First-principles data

Task: estimate the rigid-ion Morse (force field) result for BaSrTi₂O₆ (Imm2) (+2.4% uniaxial strain along [100], other dimensions held) (remark: doubtful).
Answer: E(ε) − E(0) 6.573 meV/atom and tension-positive uniaxial stress 6.878 GPa

Q: What does PET-MAD-S 1.6 (machine-learned potential) give for Sc₃GaP₄ (Cm)?
A: The volume per atom is 24.6 Å^3/atom.

Task: estimate the PET-OMAD-S (machine-learned potential) result for GeSi₂ (P3m1) (-2.4% biaxial strain in the (11-20) plane, other dimensions held).
Answer: lowest q = 0 optical phonon frequency ν_opt (minus sign if imaginary) 61.77 cm^-1

Task: estimate the DFT (PBE) result for HfZrFe₂Si₂ (P-62m).
Answer: average DOS within approximately ±0.4 eV of the Fermi level 0.696 states/eV per atom, spin polarization ratio near the Fermi energy 10.20 % and largest atomic spin magnetic moment 0.839 Bohr magnetons

Q: What does PET-MAD-S 1.6 (machine-learned potential) give for Pb₅STe₄ (I4/mmm) (+1.12% shear strain between [001] and [100])?
A: The E(ε) − E(0) is 0.106 meV/atom and the shear stress τ is 0.099 GPa.

Task: estimate the DFT-LDA result for ZrTi₃Si₂Ge₂ (Pm) (+1.6% biaxial strain in the (010) plane, other dimensions held).
Answer: average DOS within approximately ±0.2 eV of the Fermi level 0.452 states/eV per atom

Task: estimate the DFT (PBEsol) result for HfZrN₂ (P4/mmm) (remark: doubtful).
Answer: mean Fermi velocity ⟨vF⟩ 10.20 10⁵ m/s

Q: What does r2SCAN meta-GGA give for a sheet of Sn₂SSe₃?
A: The theoretical band gap is 1.16 eV.

Task: estimate the GLLB-SC result for ScAlN₂ (P4/mmm) (at 6 GPa).
Answer: theoretical band gap 2.25 eV

Q: What does DFT (PBE) give for TiVC₂ (R-3m) (-1% biaxial strain in the (11-20) plane)?
A: The ε⊥ (normal to the (11-20) plane) is 0.557 %.

Q: What does PBE+D3(BJ) give for BiSbS₃ (C2/m)?
A: The volumetric mass density is 5.759 g/cm^3, the mean distance to the closest neighbouring atom is 2.710 Å, the lattice parameter a is 18.36 Å, the unit-cell parameter b is 3.946 Å, the c is 6.850 Å and the angle β between the conventional lattice vectors a and c is 97.08 °.

Q: What does HSE06 hybrid DFT give for α-CoSO₄ (at 4.5 GPa)?
A: The theoretical band gap is 4.66 eV.

Task: estimate the PBE+D3 result for Na₄SiO₄ (P-1) (-3% uniaxial strain along [010]).
Answer: theoretical band gap 3.23 eV

Q: What does r2SCAN meta-GGA give for epsilon-GaTe (P-6m2) (remark: doubtful: it includes the strain energy of another functional's geometry)?
A: The formation energy is -0.44 eV atom⁻¹.
Measurements on GaTe (C2/m) find a formation enthalpy of -78 kJ/mol (298 K, calorimetry).

Q: What does PBEsol+D3(BJ) give for cuprite (Cu₂O) (+2.4% biaxial strain in the (001) plane)?
A: The theoretical min. direct gap is 0.442 eV.
As measured, unstrained Cu2O (cuprite, Pn-3m) has a band gap of 2.1 eV.

Task: estimate the PBE0@PBE result for HgZnS₂ (P3m1) (at 3 GPa).
Answer: theoretical band gap 1.99 eV